Calculated properties

Task: estimate the DFT-r2SCAN result for orthorhombic intermetallic VPd2 (Immm).
Answer: maximum first-shell bond length around palladium 2.788 Å

Q: What does DFT-r2SCAN give for monoclinic KIn2GaI4 (potassium indium gallium iodide) (P2/m)?
A: The K_0 is 15 GPa.

Q: What does SCAN give for tetragonal Ba2ZrPbO6 (barium zirconium lead oxide) (P4/mmm)?
A: The lowest optical phonon frequency at Γ (imaginary shown as negative) is 66.88 1/cm.

Q: What does DFT-HSE06 give for Cu2CdSiSe3Te (Cm)?
A: The computed band-gap energy is 1.41 eV.

Q: What does rVV10 give for a 2D sheet of C3NH5Cl?
A: The electron affinity (EA) is 2.65 eV.

Task: estimate the DFT-PBEsol result for orthorhombic CsRbLi2Br4 (cesium rubidium lithium bromide) (Imm2) (+3.6% shear, axes [100] and [010]).
Answer: energy relative to the unstrained structure 0.668 meV per atom and shearing stress (τ) 0.186 GPa

Task: estimate the DFT-PBEsol result for trigonal Sc3VC2P2 (P-3m1).
Answer: lowest optical phonon frequency at Γ (imaginary shown as negative) 68.38 1/cm

Q: What does PET-OMat-S (machine-learned potential) give for rhombohedral Ga3AlBSb5 (R3m) (biaxial ε_∥ = +1%, (0001) plane)?
A: The energy relative to the unstrained structure is 1.794 meV per atom and the mean in-plane normal stress in the tension-positive convention is 1.032 GPa.

Q: What does r2SCAN+D3(BJ) give for orthorhombic SeO3 (selenium trioxide) (Cmcm)?
A: The effective mass of electrons is 0.68 m_e.

Q: What does DFT (LDA) give for Cd2SSe (P3m1)?
A: The hole effective mass (harmonic mean over directions) is 0.207 m_e.

Task: estimate the DFT-PBEsol result for Hf9Ta2NbO3 (P-3m1) (-2.25% uniaxial strain along [0001]).
Answer: DOS within ~0.4 eV of E_F 0.677 states/eV per atom, energy relative to the unstrained structure 7.418 meV per atom and longitudinal stress in uniaxial tension (+) or compression (−) -6.068 GPa

Q: What does DFT-PBEsol give for trigonal Ta4Sb2AsP (P-3m1)?
A: The K_0 is 155 GPa.

Task: estimate the DFT-r2SCAN result for orthorhombic lanthanum tantalate.
Answer: computed band-gap energy 3.84 eV

Task: estimate the DFT-r2SCAN result for rhombohedral SrSnS2 (strontium tin sulfide) (R-3m).
Answer: computed minimum vertical band gap 1.581 eV

Task: estimate the DFT-r2SCAN result for trigonal SnSi9C2 (P3m1) (remark: doubtful: it includes the strain energy of another functional's geometry).
Answer: formation energy per atom 0.66 eV/atom

Task: estimate the MGGAC result for GeSc4Se7 (P-3m1) (+1.5% uniaxial strain along [11-20]).
Answer: computed minimum vertical band gap 1.903 eV

Task: estimate the DFT-PBEsol result for tetragonal RuO2 (ruthenium(IV) oxide) (P42/mnm).
Answer: stiffness matrix element C33 579.5 GPa, stiffness matrix element C44 115.6 GPa and ν_H 0.347

Q: What does r2SCAN+rVV10 give for tetragonal intermetallic Ta5Cu (P4/mmm)?
A: The DOS within ~0.2 eV of E_F is 1.008 states/eV per atom.

Task: estimate the rVV10 result for C18H4Cl4As4S4 (P-1) (+1.5% uniaxial strain along [001]).
Answer: volume 15.9 Å^3/atom

Task: estimate the DFT-PBEsol result for Mn3FeB3C (Pm).
Answer: lattice parameter along the a axis 3.996 Å, b lattice parameter 2.885 Å, length of lattice vector c 5.437 Å, density 7.024 g/cm3, ⟨d_NN⟩ 1.929 Å and interaxial angle β in the conventional cell 90.79 degrees

Task: estimate the DFT (LDA) result for rhombohedral AgTmSe2 (silver thulium selenide) (R-3m).
Answer: DOS within ~0.2 eV of E_F 3.946 states/eV per atom, Fermi velocity averaged over the Fermi surface 0.571 10⁵ m/s, spin polarisation of the electronic states near the Fermi level -85.16 % and max. atomic spin moment m_s 1.454 Bohr magnetons

Q: What does DFT-r2SCAN give for elpasolite Cs2KCoF6?
A: The volume is 18.1 Å^3/atom.

Q: What does DFT-r2SCAN give for tetragonal Zr2IrCo3Si4 (zirconium iridium cobalt silicide) (P-4m2)?
A: The computed band-gap energy is 0.00 eV.

Task: estimate the GAM result for Ti2TaNbCu2Al10 (I4/mmm).
Answer: volume 15.3 Å^3/atom

Q: What does DFT (LDA) give for MnS6F2 (C2/m) (spins ferromagnetic)?
A: The volume is 17.0 Å^3/atom.

Task: estimate the DFT-r2SCAN result for triclinic Co2AlInO8 (cobalt aluminum indium oxide) (P-1) (lattice fixed to that of Ir2AlInO8).
Answer: DOS within ~0.4 eV of E_F 0.393 states/eV per atom, spin polarisation of the electronic states near the Fermi level -92.13 % and max. atomic spin moment m_s 0.868 Bohr magnetons

Q: What does PBEsol+DMFT give for trigonal LiSmPd2P2 (lithium samarium palladium phosphide) (P-3m1) (-2.4% [1-100] uniaxial strain)?
A: The long-time d-shell moment in the paramagnet (maximum over sites) is 0.014 Bohr magnetons, the largest instantaneous d-electron local moment is 0.761 Bohr magnetons and the quasiparticle mass renormalisation is 1.018.

Q: What does DFT-r2SCAN give for CdHgZn6Te8 (Cm) (+3% uniaxial strain along [010], other dimensions held)?
A: The effective mass of electrons is 0.09 m_e.

Task: estimate the DFT-HSE06 result for trigonal BaAg2C2O6 (P-3).
Answer: computed minimum vertical band gap 4.790 eV

Task: estimate the vdW-DF2 result for trigonal B6PBi3Sb2 (P3m1) (+0.8% [1-100] uniaxial strain).
Answer: volume 20.0 Å^3/atom

Task: estimate the QSGW result for trigonal GaBN2 (P3m1) (biaxial ε_∥ = -2%, (0001) plane).
Answer: computed band-gap energy 5.31 eV

Task: estimate the r2SCAN+D4 result for tetragonal Ca3In2O6 (calcium indium oxide) (I4/mmm) (pressure: 6 GPa).
Answer: volume 13.7 Å^3/atom